DFT results

IGZO (P2/m), Al at the Ga position paired with a missing Zn atom, Ga and Zn arranged in rows, defect of C1 symmetry in the -2 charge state by HSE06 at r2SCAN's lattice → average Al–O bond length over 3 bonds to the defect Al 1.805 Å